Simulation summary

compound  symmetry  system  theory  remark  result
β-Si$_3$N$_4$(0001) with surface densities of 6.0 nm⁻² for NH$_2$ and 6.0 nm⁻² for NH  -  band of the bend of CH bonded to two C (the 6th highest in wavenumber of 9 such; one mode per cell) at the reacting site after the step N-H* + SiPh(OMe)3 → N-SiPh(OMe)2* + MeOH, 1.5 nm² cell  PBEsol  not checked against measurements; the product may have lower forms; rough, from few k-points  infrared band strength per cell, summed over the two in-plane axes 17 km/mol
wurtzite GaN  P6$_3$mc, #186  Pt at the Ga position, charge -1, 2 unpaired electrons, no free-carrier scattering, 1e20 defects/cm³, 300 K, relaxation-time approximation  r2SCAN + T-matrix and Boltzmann transport  this method missed its lab check on dopants that give free carriers; the defect's scattering is probably a little low; leaves out scattering by the defect's spin or reorientation  upper cutoff frequency for 50% of the cumulative phonon thermal conductivity 4.4 THz; cutoff phonon mean free path for 50% accumulation of κ$_{lat}$ 94 nm
Ge4Se3S  P-1  Sn on S's site, an ordered alloy, with the pure elements as reservoirs  rev-vdW-DF2 with HSE06 band edges  not checked against measurements  formation energy with the Fermi level at midgap 2.20 eV; lowest-formation-energy charge state at midgap 0.00 e
polar-face SiO$_2$/4H-SiC structure with one Si atom near the interface replaced by Al  -  3.2 Å into the 4H-SiC from interface 1, the Si face, (0001), of 4H-SiC against SiO2, at a site bonded to 4 C  HISS  one site in one model; a charge may be bound only by the small cell; the same calculation in HSE06 missed its lab check  thermodynamic charge-state transition energy (0/-1) measured from the valence band top of 4H-SiC 0.21 eV
α-cristobalite SiO$_2$(101) with 4.9 single Si-OH groups per nm²  -  reaction O-SiH2(NEt2)* + OH → O-SiH(NEt2)(OH)* + H (ligand's substitution by a radical; following O-H* + SiH2(NEt2)2 → O-SiH2(NEt2)* + HNEt2; the grafted Si is bonded to one O of the surface), 1.63 nm² cell  RPBE//r2SCAN+rVV10  not checked against measurements; includes a rearrangement after desorption  desorption energy of the gas-phase product -0.07 eV
Ti(0001) with 3.4 Br per nm² on its terrace  -  etch step *TiBr3 + *Br → TiBr4(g) (the Ti is an adatom, and takes Br from the terrace), 1.19 nm² cell  r2SCAN+rVV10  r2SCAN+rVV10's magnetism here may be an artefact; the initial surface has a lower form  zero-point vibrational energy correction to the reaction energy, final state the separated products 0.01 eV
diamond(001) (2×1), H-covered apart from the site  -  reaction PH3(g) → PH2* + H* (dissociative adsorption) at the two atoms of one dimer (bare C and bare C), 1.01 nm² cell  transition-state theory on rev-vdW-DF2//r2SCAN+rVV10  r2SCAN+rVV10 missed its lab check on barriers; a lower path may exist  lg(r/s⁻¹) per free surface site, gas → TS, 1 Torr, 700 °C 3.3; lg(r/s⁻¹) per free surface site, gas → TS, 1 Torr, 900 °C 3.5; lg(r/s⁻¹) per free surface site, gas → TS, 1 Torr, 1100 °C 3.6
manganese-doped 2H-WSe$_2$ (P63/mmc) at a doping level of 6.7×10²⁰ atoms/cm³ (4.17% W-site substitution)  -  bulk layered crystal, periodic array of neutral dopants, at the undoped r2SCAN+rVV10 lattice, site symmetry mm2, no spin-orbit coupling  r2SCAN on r2SCAN+rVV10 geometries  not checked against measurements; another form is close in energy, and other methods may prefer it; the valence band edge is ill-defined  calculated mean energy of the majority-spin Mn d level in the gap above the valence band edge 0.91 eV; calculated bottom of the Mn d level in the majority-spin channel within the bandgap, relative to the valence band maximum 0.75 eV; calculated top of the majority-spin-channel Mn d defect band in the gap, referenced to the VBM 1.03 eV; occupancy of the majority-spin Mn d-like gap state 0.0 %; share on Mn of the majority-spin Mn d level in the gap 42 %
3C-GaP  -  Si at the P position, charge 0, spin 1/2, about Cs symmetry, nucleus: P with 4 Ga at 2.34 to 2.37 Å, 3.91 Å from the atom with the most spin  DD-PBE0 on HSE06 geometries  probably depends on the cell's size; sensitive to the k-mesh  net unpaired spin inside the atomic Voronoi polyhedron 0.025 electrons
amorphous In-Ga oxide (In:Ga = 2:1)  -  Ga atom (neighbours O at 1.87, 1.91, 1.92, 1.92 and 2.17 Å; nearest metal Ga at 2.94 Å; 3.84 Å from the defect) at interstitial H (charge +1; as a hydroxyl; nearest metals In at 2.3 Å, In at 2.6 Å, In at 2.7 Å, In at 2.7 Å and Ga at 3.0 Å)  LAK on r2SCAN geometries  such values missed their lab check; a learned potential made the glass  nuclear quadrupole coupling constant C_Q of ⁷¹Ga 21.9 MHz; quadrupole asymmetry parameter η 0.45
Mo-doped Rh(111)/bcc Ta(110) coincidence interface  -  one solute atom per 0.75 nm², matched at 6:5 surface cells, rotated by 19.5°, Ta strained by -0.4% and -2.4%  r2SCAN  not checked against measurements; an idealized interface, with no sites tried inside the Ta; the host has moments that may be an artifact; the conductor would break within itself first  solute free-surface segregation energy, Rh fracture surface vs bulk Rh substitutional site (negative if favourable) -0.38 eV
cubic MgZn$_3$Se$_4$  P-43m, #215  Ge at the Mg position, an ordered alloy  G0W0@r2SCAN + r2SCAN relaxation energies  the host's gap may be too narrow; not converged with the cell's size; not checked against measurements  double donor level (2+/+) above E$_v$ 1.54 eV; donor level (+/0) above E$_v$ 1.71 eV
the reaction Rh(acac)3* → Rh(acac)2* + acac* on Rh(111) precovered with 3.8 CO per nm²  -  1.57 nm² cell, acac: acetylacetonate  optB88-vdW//rev-vdW-DF2  the same calculation in rev-vdW-DF2 missed its lab check on clean surfaces' barriers; DFT didn't follow the whole path  E$_a$ from the adsorbed reactant 1.19 eV
gaseous Co(CO)(NO)(NMe3)  -  name: carbonyl(nitrosyl)(trimethylamine)cobalt  B2GP-PLYP-D3(BJ)//ωB97X-D3(BJ)  not checked against measurements  vertical ionization potential 6.71 eV; adiabatic IE 6.21 eV; electron affinity (adiabatic) 0.83 eV; vertical detachment energy of the anion 1.34 eV
monoclinic ZrO2  P21/c  Ag on Zr's site, net spin 0 μB at charge -1 and 1 μB at charge -2  HISS  the host also self-traps holes; such barriers missed their lab check, and real ones can be far lower  ΔE$_b$ for hole capture, q = -2 (classical, from potential energy curves along the configuration coordinate) 0.28 eV; Marcus-theory energy barrier to hole capture, initial charge -2 0.20 eV
stibnite Sb2S3  Pnma  interstitial F, in the growth that favours it most, with chemical potentials relative to the elements of -3.09 eV for F  r2SCAN+rVV10 with HSE06 band edges  a lower state may be missing; the guest may have taken a host atom's site; not checked against measurements  formation energy at the VBM for charge state +3 -0.71 eV
Mo(C$_3$H$_2$O$_4$)(H$_2$O)$_4$⁺ (aq)  -  octahedral, quartet, ligand bound by 2 carboxyl O; ligand, in any protonation state: malonate  B3LYP-D4/C-PCM with 12 explicit outer waters  -  average distance from molybdenum to the coordinated carboxyl oxygen 2.077 Å; average molybdenum–water bond length 2.147 Å; H-bond count with outer waters (solute as donor) 8; number of solute–outer water hydrogen bonds with the solute as acceptor 4
bare Co(0001)  -  surface Co atom (bonded to 9 Co, and to Cl and In of the adsorbate; 0.1 Å above the adsorbate-free surface's top heavy atom) beside reacted InCl3 (split into In (on Co) and 3 × Cl (on Co)), coverage 1.19 per nm²  PBEsol ΔSCF on r2SCAN+rVV10 geometries  its lab check passed, but had no case like this; other products may be lower; about the mean of a spin-split line  XPS chemical shift of Co 2p3/2 from the substrate component -0.21 eV
amorphous 5:1:6 indium-gallium-zinc oxide  -  O atom (bonded to 3 In and 1 Zn; 2.71 Å from the defect) at an O vacancy (charge +2; the missing O was bonded to 2 In and 2 Zn; nearest metals In at 2.2 Å, Zn at 2.5 Å, Zn at 2.5 Å, Zn at 2.9 Å and Zn at 3.2 Å)  r2SCAN  not checked against measurements; a learned potential made the glass; includes a lasting rearrangement of the glass; without the cell's charged background, about 0.2 eV higher per unit of positive charge; with the core hole its sign may differ  O 1s XPS binding energy shift (initial-state approximation) referenced to the mean of all O sites in the defect-free film -0.37 eV; O 1s BE shift (initial state only, same atom, defective minus pristine) 0.07 eV
cleavage reaction N$_2$H$_4$(a) → 2 NH$_2$(a) on the PF$_3$-covered Ir(111) facet (2.9 PF$_3$ per square nanometre)  -  1.03 nm² cell  harmonic transition-state theory on rev-vdW-DF2  this method missed its lab check on clean surfaces' barriers; the barrier may be too low, as DFT didn't follow the whole path; any barrier to entering the layer is left out  log10 of the reactive sticking coefficient at 300 °C, neglecting site blocking by the layer 0.0
amorphous In-Ga-Zn oxide (In:Ga:Zn = 3:2:1)  -  Ga atom (bonded to 5 O; 3.65 Å from the defect) at an O vacancy holding one H (charge -1; as H on metal; the missing O was bonded to 2 In and 2 Ga; nearest metals Ga at 1.6 Å, In at 2.1 Å, Ga at 2.2 Å, In at 2.8 Å and Zn at 3.4 Å)  r2SCAN  not checked against measurements; a learned potential made the glass; it may ionize in a larger cell; metals trap two of the electrons, and in HSE06 such forms are almost never as stable as charge +1; without the cell's charged background, about 0.2 eV higher per unit of positive charge; with the core hole its sign may differ  Ga 1s XPS binding energy shift (initial-state approximation) referenced to the mean of all Ga sites in the defect-free film 0.27 eV; Ga 1s BE shift (initial state only, same atom, defective minus pristine) 0.01 eV
gaseous Ir(PH2)F5  -  -  r2SCAN-D4//ωB97X-D3(BJ)  spin-contaminated; a ground state's spin is unsure; a species has a lower, rearranged form; strong spin-orbit coupling is left out  energy of the quartet relative to the doublet -6.1 kJ/mol
a regular Al-O bond near the interface of Al2O3 on Si(001)  -  1.8 Å into the amorphous Al2O3 from interface 1, the upper (001) face of Si against Al2O3, total charge 0, reaction: Al-O + H2 → Al-H + H-O  r2SCAN + harmonic transition-state theory  one path at one site in one model; only H's modes are counted, with one too many at the saddle; no tunnelling; not checked against measurements  ratio of forward rate constants for H and D, k$_f$(H)/k$_f$(D), at 125 °C 0.9; ratio of forward rate constants for H and D, k$_f$(H)/k$_f$(D), at 400 °C 1.1; deuterium kinetic isotope effect (k$_H$/k$_D$) for the backward reaction at 125 °C 1.7; deuterium kinetic isotope effect (k$_H$/k$_D$) for the backward reaction at 400 °C 1.2
cubic GaSb  F-43m, #216  copper interstitial at the Sb-core 30-degree Shockley partial, Burgers vector 1/6⟨112⟩, line along ⟨110⟩, glide plane (111), core structure: glide set, with its core atoms paired along the line, one defect per 17.3 Å of line  r2SCAN  this method missed its lab check in Si; includes the potential of a charged line, which depends on the cell  dislocation binding energy for a Fermi level 0.09 eV above the valence band maximum, positive if attractive 0.66 eV; dislocation binding energy for a Fermi level 0.36 eV above the valence band maximum, positive if attractive 1.20 eV